First-principles data

trigonal Co2Fe3Ni6Pt (P3m1, no. 156), Ag incorporated on the Ni sublattice (Ag_Ni) (site 2 of 6), dopant: Ag, 16.7% | optB88-vdW | density of states within about 0.4 eV of the Fermi level 1.242 states/eV per atom | spin polarisation near the Fermi level -57.82 % | net spin moment of the cell 14.31 μB | largest spin moment on one atom 2.683 μB
monoclinic AlIn3ScTe6Y (C2, no. 5) | DFT (r2SCAN) | density of states within about 0.4 eV of the Fermi level 0.195 states/eV per atom | energy of mixing from YSc2In3Te6 and YAl2In3Te6 in the C2/m structure 7.717 meV/atom
tetragonal OSc2Y2 (P4/mmm, no. 123) | DFT (PBEsol) | density of states within about 0.4 eV of the Fermi level 1.099 states/eV per atom
L11 AgPd (R-3m, no. 166), neutral vacant Pd site (Va_Pd), supercell of 32 atoms | DFT (PBEsol) | density of states within about 0.4 eV of the Fermi level 0.501 states/eV per atom
cubic Ca6Mg2O (Fm-3m, no. 225), P incorporated on the O sublattice (P_O), site fraction 1/4 | r2SCAN+rVV10 | density of states within about 0.4 eV of the Fermi level 0.748 states/eV per atom
trigonal Ca2Pt6Si3 (P31m, no. 157), As incorporated on the Si sublattice (As_Si), site fraction 1/9 | DFT (PBEsol) | density of states within about 0.4 eV of the Fermi level 0.407 states/eV per atom
YNi4In (F-43m), neutral N interstitial, 24-atom cell | TASK | density of states within about 0.4 eV of the Fermi level 0.691 states/eV per atom
cubic Cu6O8Zn (Fm-3m, no. 225) | r2SCAN+rVV10 | density of states within about 0.4 eV of the Fermi level 0.451 states/eV per atom
trigonal Ag4SrZn (P3m1, no. 156), Y incorporated on the Sr sublattice (Y_Sr), site fraction 1/9 | DFT (PBEsol) | density of states within about 0.4 eV of the Fermi level 0.410 states/eV per atom
monoclinic C3Ge2Si4Sn (Cm, no. 8) | OFR2 | density of states within about 0.4 eV of the Fermi level 0.154 states/eV per atom
hexagonal Ga2Ir3Mg3Zn (P-62m, no. 189), Ag incorporated on the Ir sublattice (Ag_Ir), site fraction 1/9 | DFT-LDA | density of states within about 0.4 eV of the Fermi level 0.306 states/eV per atom
tetragonal NiPt14V (P4/mmm, no. 123), neutral vacant Pt site (Va_Pt) (site 4 of 5), supercell of 32 atoms | r2SCAN+rVV10 | density of states within about 0.4 eV of the Fermi level 1.074 states/eV per atom | spin polarisation near the Fermi level -8.77 % | net spin moment of the cell 4.106 μB | largest spin moment on one atom 1.083 μB
purple plague (AuAl2), Mg incorporated on the Au sublattice (Mg_Au), site fraction 1/8 | DFT (r2SCAN) | density of states within about 0.4 eV of the Fermi level 0.265 states/eV per atom
tetragonal Fe3Ir12Mo (P4/mmm, no. 123), Ni incorporated on the Ir sublattice (Ni_Ir) (site 4 of 5), dopant: Ni, 4.17% | DFT (r2SCAN) (remark: not the ground state) | density of states within about 0.4 eV of the Fermi level 0.766 states/eV per atom | spin polarisation near the Fermi level 19.52 % | net spin moment of the cell 23.15 μB | largest spin moment on one atom 3.239 μB
monoclinic AuNiSn4 (P21/c, no. 14) | DFT (PBEsol) | density of states within about 0.4 eV of the Fermi level 0.462 states/eV per atom
Ga2B5N6P (R3m), C substituting for N (site 1 of 6), 16.7% C | r2SCAN+SOC | density of states within about 0.4 eV of the Fermi level 0.112 states/eV per atom
tetragonal Ni3Pt4V (I4/mmm, no. 139), neutral H interstitial defect (H_i), supercell of 32 atoms | DFT (r2SCAN) (remark: doubtful) | density of states within about 0.4 eV of the Fermi level 0.983 states/eV per atom | spin polarisation near the Fermi level -45.55 % | net spin moment of the cell 10.42 μB | largest spin moment on one atom 0.945 μB
orthorhombic La5SbSi2 (Fmmm, no. 69) | HSEsol+SOC | density of states within about 0.4 eV of the Fermi level 0.947 states/eV per atom
La2AgZn4Ge3 (C222), Al substituting for Ge (4-fold site), 1 in 9 | r2SCAN+SOC | density of states within about 0.4 eV of the Fermi level 0.283 states/eV per atom
orthorhombic Mn5Nb6Ru (Immm, no. 71), neutral vacant Nb site (Va_Nb) (next to 6 Mn, 6 Nb and 2 Ru), supercell of 24 atoms | N12 | density of states within about 0.4 eV of the Fermi level 0.757 states/eV per atom
Ba5Al6 (P-6m2), Ca substituting for Ba (16-fold site), 1 in 15 | DFT (PBEsol) | density of states within about 0.4 eV of the Fermi level 0.681 states/eV per atom
cubic Ir3Sn7 (Im-3m, no. 229), Ni incorporated on the Ir sublattice (Ni_Ir), site fraction 1/12 | DFT (PBEsol) | density of states within about 0.4 eV of the Fermi level 0.341 states/eV per atom
tetragonal Al5In (P4/mmm, no. 123) | DFT (PBEsol) (remark: doubtful) | density of states within about 0.4 eV of the Fermi level 0.395 states/eV per atom
orthorhombic Mo3Nb2Ta (Pmma, no. 51) | DFT (PBEsol) | density of states within about 0.4 eV of the Fermi level 0.732 states/eV per atom | shear modulus (Hill average) 82.04 GPa | Young's modulus (Hill average) 220.5 GPa | Poisson's ratio (Hill average) 0.344 | longitudinal speed of sound in a polycrystal 5.567 km/s | transverse speed of sound in a polycrystal 2.717 km/s